| Crystal | Symmetry | System | Theory | Remark | Highest-frequency Γ mode without LO–TO splitting [cm^-1] |
|---|---|---|---|---|---|
| GaB2N2P | I-4m2, #119 | ε_biax = +2.4% in the (001) plane | GGA-PBEsol | without LO-TO splitting | 895 |
| GaRuMg | I4mm, #107 | - | GGA-PBEsol | without LO-TO splitting | 315 |
| θ-TaN | - | ε_biax = +1.5% in the (10-10) plane | HSE | without LO-TO splitting | 535 |
| CuGa3P2Se2 | P-4m2 | - | r²SCAN | without LO-TO splitting | 373 |
| CdCa4SrSe6 | C2/m, #12 | ε_biax = -1.2% in the (010) plane | GGA-PBEsol | without LO-TO splitting | 236 |
| Zn3Pt | P6_3/mmc, #194 | - | PET-MAD-S 1.6 (machine-learned potential) | without LO-TO splitting | 219 |
| GaIn3P2Sb2 | R3m, #160 | - | HSE | without LO-TO splitting | 346 |
| Cs2MgI4 | I4/mmm | - | GGA-PBEsol | without LO-TO splitting | 190 |
| TaScB4 | Immm, #71 | - | GGA-PBEsol | without LO-TO splitting | 859 |
| RhPtFeGe | F-43m, #216 | - | LDA | without LO-TO splitting | 199 |
| Al4InAsSb4 | R3m, #160 | - | HSE | without LO-TO splitting | 362 |
| Al2CaSrSi2O8F2 | C2, #5 | ε_biax = -2.25% in the (010) plane | GGA-PBEsol | without LO-TO splitting | 958 |
| Zn3Pt2Sr | P6/mmm, #191 | +2.25% shear, axes [11-20] and [1-100] | GGA-PBEsol | without LO-TO splitting | 226 |
| ordered Ta0.5Nb0.5Pd | P4mm, #99 | fixed TaVPd2 cell | GGA-PBEsol | without LO-TO splitting | 244 |
| AlGa3P2Sb2 | Cmm2, #35 | - | r²SCAN | without LO-TO splitting | 390 |
| ZnIr2Zr | P4/mmm, #123 | ε_biax = -0.75% in the (110) plane | HSE | without LO-TO splitting | 228 |
| WZr2N3 | Immm, #71 | - | MACE-MPA-0 (machine-learned potential) | without LO-TO splitting | 445 |
| GaAl3PAs3 | Cm | -0.5% biaxial strain in the (010) plane | GGA-PBEsol | without LO-TO splitting | 418 |
| CrTaC | P3m1, #156 | - | HSE | doubtful: the cells may be in different spin or electronic states, so their differences needn't come from the stated change; without LO-TO splitting | 690 |
| cristobalite-type PNO | I2_12_12_1, #24 | ε_[100] = -0.8%, uniaxial | GGA-PBEsol | without LO-TO splitting | 1249 |
| Ca3AuN | Pm-3m | +2.4% uniaxial strain along [001], other dimensions held | PET-MAD-S 1.6 (machine-learned potential) | without LO-TO splitting | 345 |
| MoTa3Si2 | Fmm2, #42 | - | MACE-MPA-0 (machine-learned potential) | without LO-TO splitting | 331 |
| Al2In3PSb4 | R3m, #160 | +3% (0001) biaxial strain, out-of-plane dimension fixed | r²SCAN | without LO-TO splitting | 402 |
| GaMgNiRu | F-43m, #216 | - | HSE | without LO-TO splitting | 338 |